First-principles data

We ran SCAN on Sc4AsS4 [I4/m, #87] and found that its volume is 20.2 Å³/atom. We ran PET-OMat-S (machine-learned potential) on CoNi4Al5 intermetallic [P4/mmm, #123] and found that its bulk modulus is 160 GPa. We ran MACE-MPA-0 (machine-learned potential) on Lu2Hf2O7 [C2/m] and found that its formation energy is -3.72 eV/atom. When Ir3ZnGa2 [P4/mmm] is calculated with PET-OMat-S (machine-learned potential), the lowest optical phonon at the zone centre (negative if imaginary) is 64.66 cm⁻¹.